Calculations on Rb3Tl2AgO2S (space group P-4m2) with hybrid DFT (HSE06) (remark: doubtful: it includes the strain energy of another functional's geometry) yield an E_mix (ref. Rb5AgO2S and Tl5AgO2S, both P4/mmm) of -8.475 meV/atom.